Hf at the Mg position in MgO (magnesium oxide) in Fm-3m, cubic (lowest formation energy configuration for each q) was studied in DD-r²SCAN (remark: the supercell may bias an open shell's anisotropy; not checked against measurements), where its algebraically smallest eigenvalue of Pij, the elastic dipole tensor, in the 0 charge state (positive if the crystal expands) equals 8.4 eV, its middle principal value of the elastic dipole tensor Pij at q = 0 (positive = expands the crystal) equals 10.0 eV and its largest eigenvalue of the defect force-dipole tensor at charge 0 (positive when the defect expands the lattice) equals 14.4 eV.
P at the Si position in C54 titanium disilicide in Fddd, orthorhombic was studied in PBEsol (remark: not checked against measurements), where its algebraically smallest eigenvalue of Pij, the elastic dipole tensor (positive if the crystal expands) equals -3.1 eV, its second-largest principal component of the elastic dipole tensor (positive if the defect expands the lattice) equals -1.3 eV and its elastic dipole tensor, max. principal value (> 0 for expansion) equals -1.2 eV.
The La vacancy in rhombohedral lanthanum aluminate (lowest formation energy configuration for each q) was studied in HSE06 (remark: rough, as the host's stress is far from linear; not checked against measurements), where its lowest eigenvalue of the elastic dipole tensor in charge state -3, with the Fermi level at the VBM (positive for lattice expansion) equals -1.7 eV, its median eigenvalue of Pij for q = -3 and EF = Ev (positive = lattice expansion) equals -1.7 eV and its highest principal component of the elastic dipole tensor, P_max (charge state -3, Fermi level at the valence band maximum, positive for expansion of the host) equals 4.1 eV.
Li on C's site in C in Fd-3m (in its lowest form at each charge) was studied in DD-r²SCAN, where its lowest eigenvalue of the elastic dipole tensor in charge state -1, with the Fermi level at the VBM (positive for lattice expansion) equals 12.6 eV, its median eigenvalue of Pij for q = -1 and EF = Ev (positive = lattice expansion) equals 13.4 eV and its highest principal component of the elastic dipole tensor, P_max (charge state -1, Fermi level at the valence band maximum, positive for expansion of the host) equals 23.4 eV.
Within r2SCAN, a Cr interstitial defect in β-silicon nitride (lowest-energy state along the hop path) (remark: the supercell may bias an open shell's anisotropy; not checked against measurements) is found to have a lowest eigenvalue of the elastic dipole tensor in charge state +2, with the Fermi level at the VBM (positive for lattice expansion) of 0.3 eV, a median eigenvalue of Pij for q = +2 and EF = Ev (positive = lattice expansion) of 1.2 eV and a highest principal component of the elastic dipole tensor, P_max (charge state +2, Fermi level at the valence band maximum, positive for expansion of the host) of 9.8 eV.
Within HSE06, F on O's site next to a vacancy of Ti in anatase TiO2 in I41/amd (in its lowest form at each charge) (remark: not checked against measurements) is found to have a lowest eigenvalue of the elastic dipole tensor in charge state -3, with the Fermi level at the VBM (positive for lattice expansion) of -1.7 eV, a median eigenvalue of Pij for q = -3 and EF = Ev (positive = lattice expansion) of 13.3 eV and a highest principal component of the elastic dipole tensor, P_max (charge state -3, Fermi level at the valence band maximum, positive for expansion of the host) of 14.4 eV.
Within HSE06, a C interstitial defect in diamond-cubic germanium (lowest formation energy configuration for each q) (remark: the spin is unsure) is found to have an algebraically smallest eigenvalue of Pij, the elastic dipole tensor, in the 0 charge state (positive if the crystal expands) of -3.1 eV, a middle principal value of the elastic dipole tensor Pij at q = 0 (positive = expands the crystal) of 5.5 eV and a largest eigenvalue of the defect force-dipole tensor at charge 0 (positive when the defect expands the lattice) of 14.7 eV.
An Ag interstitial defect in hexagonal gallium nitride (lowest formation energy configuration for each q) was studied in r2SCAN (remark: not checked against measurements), where its lowest eigenvalue of the elastic dipole tensor in charge state +1, with the Fermi level at the VBM (positive for lattice expansion) equals 22.3 eV, its median eigenvalue of Pij for q = +1 and EF = Ev (positive = lattice expansion) equals 23.8 eV and its highest principal component of the elastic dipole tensor, P_max (charge state +1, Fermi level at the valence band maximum, positive for expansion of the host) equals 27.2 eV.